Calculated properties

r2SCAN+rVV10 run on hydroxylated bixbyite In₂O₃(111) with 3.4 bridging OH/nm², reaction OH* + NH3 → NH2* + H2O (surface group's replacement), 1.78 nm² surface cell finished: qB(reacting O, TS) = -1.25 e, qB(reacting N, TS) = -1.25 e, qB(reacting H, TS) = 0.60 e
r2SCAN+rVV10 run on α-cristobalite SiO₂(101) at a hydroxyl coverage of 4.9 nm⁻² (one OH per silanol Si), reaction O-Si(NMe2)3* + NH3 → O-Si(NH2)(NMe2)2* + HNMe2 (co-reactant's ligand exchange; following O-H* + Si(NMe2)4 → O-Si(NMe2)3* + HNMe2; the grafted Si is bonded to one O of the surface), 1.63 nm² supercell (remark: charges from the smooth valence density) finished: net charge on the reacting O atom from Bader analysis of the transition state = -1.55 e, net charge on the reacting Si atom from Bader analysis of the transition state = 3.09 e